Computed values

[transition-state theory on PBEsol with r²SCAN+rVV10's prefactor] single tin adatom at a close-packed step of Mo(110) (remark: the same calculation in r2SCAN+rVV10 missed its lab check on barriers; the prefactor is assumed, and may be tenfold off): rate per path of descending the step by exchange (25 °C) = 1.6e-05 s⁻¹, rate per path of descending the step by exchange (100 °C) = 0.042 s⁻¹, rate per path of descending the step by exchange (250 °C) = 350 s⁻¹, rate per path of descending the step by exchange (400 °C) = 52000 s⁻¹